First-principles data

## glassy SiO2, one NH3 molecule, at the bottleneck of one simulation cell, within a ring of 9 Si and 9 O, centered 1.99 Å from the nearest atom of the unperturbed glass, shortest contact H···O 2.14 Å
r2SCAN+rVV10 results
remark: not checked against measurements; a learned potential made the glass; a lower path may be missing
activation energy for permeation, from the gas phase to the top of the easiest path through the glass: 0.15 eV
activation energy for diffusion, from the most stable site to the top of the easiest path through the glass: 0.78 eV
zero-point energy correction to the permeation barrier: 0.13 eV

## Si30C10O55H30 supercell representing OSG (SiCOH) with 1 terminal methyl per 3 Si, one HCl molecule, at the bottleneck of one simulation cell, within a ring of 13 Si and 13 O, centered 1.07 Å from the nearest atom of the unperturbed glass, shortest contact H···O 1.76 Å
r2SCAN on r2SCAN+rVV10 geometries results
remark: not checked against measurements; the glass is a bond-switching model; one of the path's saddles is unconfirmed, so the barrier may be too low; the top is approximate, as no saddle converged
activation energy for permeation, from the gas phase to the top of the easiest path through the glass: 0.47 eV
activation energy for diffusion, from the most stable site to the top of the easiest path through the glass: 0.72 eV

## amorphous SiO2 containing one OH for every six silicon atoms (simulated as Si36O75H6), one He atom
r2SCAN on r2SCAN+rVV10 geometries results
remark: not checked against measurements; the glass is a bond-switching model
5-cell median of the bottleneck energy on the easiest permeation path through the glass, relative to the permeant in vacuum: 0.27 eV
median E_a for diffusion (highest transition state on the easiest route through the glass vs. the most stable site, n = 5 cells): 0.28 eV

## organosilicate glass (SiCOH) with one methyl group to each Si (modelled as Si22C22O33H66), one N2 molecule, at one cell's bottleneck, centred 1.94 Å from the nearest atom of the undisturbed glass, closest contact N to H 2.44 Å
rev-vdW-DF2 on r2SCAN+rVV10 geometries results
remark: not checked against measurements; the glass is a bond-switching model; what the saddle joins is unconfirmed; a lower path may be missing; the top is approximate, as no saddle converged
activation energy for permeation, from the gas phase to the top of the easiest path through the glass: 0.27 eV
activation energy for diffusion, from the most stable site to the top of the easiest path through the glass: 0.47 eV

## H-free amorphous silicon oxycarbide with 9 at.% C (Si42C10O64 model), one CO molecule, bottleneck of one simulation cell, ring of 12 Si + 1 C + 11 O, centred 2.84 Å from the closest atom of the pristine glass, closest contact C···O 2.85 Å
rev-vdW-DF2 on r2SCAN+rVV10 geometries results
remark: not checked against measurements; the glass is a bond-switching model; for the intact gas, which may also react with the glass
activation energy for permeation, from the gas phase to the top of the easiest path through the glass: -0.08 eV
activation energy for diffusion, from the most stable site to the top of the easiest path through the glass: 0.24 eV

## glassy Si2N2O, one H2O molecule, diffusion bottleneck in a single cell, its center 1.94 Å from the closest atom of the guest-free glass, closest contact d(H–O) = 1.62 Å
PBE0-D3(BJ) on r2SCAN+rVV10 geometries results
remark: not checked against measurements; a learned potential made the glass; for the intact gas, which may also react with the glass; the gas reacts beyond the saddle
activation energy for permeation, from the gas phase to the top of the easiest path through the glass: 2.31 eV
activation energy for diffusion, from the most stable site to the top of the easiest path through the glass: 2.99 eV

## SiBCN (amorphous, 8 at% H, model formula Si28B24N54C8H10), one H2 molecule, diffusion bottleneck of a single cell, in an Si4B3N7 ring, centered 1.89 Å from the closest atom of the guest-free glass, closest contact d(H–N) = 1.93 Å
r2SCAN+rVV10 results
remark: not checked against measurements; the glass is a bond-switching model; for the intact gas, which may also react with the glass
activation energy for permeation, from the gas phase to the top of the easiest path through the glass: 1.22 eV
activation energy for diffusion, from the most stable site to the top of the easiest path through the glass: 1.40 eV
zero-point energy correction to the permeation barrier: 0.17 eV

## amorphous SiC:H dielectric whose H atomic fraction is 42% (represented by Si40C44H60), one triplet O2 molecule
rev-vdW-DF2 on r2SCAN+rVV10 geometries results
remark: not checked against measurements; the glass is a bond-switching model; the search can miss sites where the gas takes an electron or reacts; in some cells the gas is partly an ion, which semilocal DFT favours, or another electronic state may be lower
5-cell median of the bottleneck energy on the easiest permeation path through the glass, relative to the permeant in vacuum: 1.48 eV
median E_a for diffusion (highest transition state on the easiest route through the glass vs. the most stable site, n = 5 cells): 1.31 eV

## a-C:H with a hydrogen content of 36 at.% (simulation cell C96H54), one HF molecule, at the bottleneck of one cell, ring of 26 C atoms, centered 1.44 Å from the nearest atom of the unperturbed glass, shortest H–C distance 1.64 Å
r2SCAN+rVV10 results
remark: not checked against measurements; the glass is a bond-switching model
activation energy for permeation, from the gas phase to the top of the easiest path through the glass: 0.80 eV
activation energy for diffusion, from the most stable site to the top of the easiest path through the glass: 1.26 eV
zero-point energy correction to the permeation barrier: 0.07 eV

## organosilicate glass (SiCOH) with two methyl groups to three Si (modelled as Si27C18O45H54), one Xe atom
PBE0-D3(BJ) on r2SCAN+rVV10 geometries results
remark: not checked against measurements; the glass is a bond-switching model; in some cells the top is approximate, as no saddle converged, or one of the path's saddles is unconfirmed, so the barrier may be too low, or a lower path may be missing
5-cell median of the bottleneck energy on the easiest permeation path through the glass, relative to the permeant in vacuum: 0.39 eV
median E_a for diffusion (highest transition state on the easiest route through the glass vs. the most stable site, n = 5 cells): 0.68 eV

## BPSG with an atomic ratio B:P:Si = 3:2:14 (modeled as Si28B6P4O75), one CO2 molecule, at one cell's bottleneck, in a ring of 5 Si, 1 B, 1 P and 7 O atoms, centred 2.19 Å from the nearest atom of the undisturbed glass, closest contact O to B 2.41 Å
r2SCAN on r2SCAN+rVV10 geometries results
remark: not checked against measurements; the glass is a bond-switching model
activation energy for permeation, from the gas phase to the top of the easiest path through the glass: 0.79 eV
activation energy for diffusion, from the most stable site to the top of the easiest path through the glass: 0.97 eV

## SiOCN (amorphous, 11 at% H, model formula Si40O40N18C10H14), one NO molecule
r2SCAN on r2SCAN+rVV10 geometries results
remark: not checked against measurements; the glass is a bond-switching model; the search can miss sites where the gas takes an electron or reacts; in some cells the top is approximate, as no saddle converged, or the gas only turns or shifts at the saddle
5-cell median of the bottleneck energy on the easiest permeation path through the glass, relative to the permeant in vacuum: 0.66 eV
median E_a for diffusion (highest transition state on the easiest route through the glass vs. the most stable site, n = 5 cells): 0.81 eV

## glassy HfSiO4, one Kr atom, diffusion bottleneck of a single cell, in an Hf4Si2O6 ring, centered 2.04 Å from the closest atom of the guest-free glass, closest contact d(Kr–O) = 2.67 Å
rev-vdW-DF2 on r2SCAN+rVV10 geometries results
remark: not checked against measurements; a learned potential made the glass; the top is approximate, as no saddle converged
activation energy for permeation, from the gas phase to the top of the easiest path through the glass: 2.06 eV
activation energy for diffusion, from the most stable site to the top of the easiest path through the glass: 2.40 eV

## organosilicate glass (SiCOH) with 25% of its bridges as Si-CH2-Si (Si32C16O48H32 model), one N2 molecule, at the bottleneck of one simulation cell, in a ring of 7 Si, 1 C and 6 O atoms, centered 1.53 Å from the nearest atom of the unperturbed glass, shortest contact N–H 2.38 Å
rev-vdW-DF2 on r2SCAN+rVV10 geometries results
remark: not checked against measurements; the glass is a bond-switching model; the top is approximate, as no saddle converged
activation energy for permeation, from the gas phase to the top of the easiest path through the glass: 1.01 eV
activation energy for diffusion, from the most stable site to the top of the easiest path through the glass: 1.29 eV

## amorphous HfO2, one Ne atom, at one cell's bottleneck, in a ring of 4 Hf and 4 O atoms, centred 1.37 Å from the nearest atom of the undisturbed glass, closest contact Ne to O 2.12 Å
r2SCAN+rVV10 results
remark: not checked against measurements; a learned potential made the glass; bonds of the glass change
activation energy for permeation, from the gas phase to the top of the easiest path through the glass: 3.68 eV
activation energy for diffusion, from the most stable site to the top of the easiest path through the glass: 3.01 eV
zero-point energy correction to the permeation barrier: 0.05 eV

## Si44N62H26 supercell representing amorphous SiN:H with 20 at% H, one Xe atom, in one cell's bottleneck window, ringed by 7 silicon and 7 nitrogen atoms, centered 1.38 Å from the nearest atom of the unperturbed matrix, closest approach 2.28 Å between xenon and hydrogen
r2SCAN+rVV10 results
remark: not checked against measurements; the glass is a bond-switching model; bonds of the glass change
activation energy for permeation, from the gas phase to the top of the easiest path through the glass: 6.35 eV
zero-point energy correction to the permeation barrier: 0.02 eV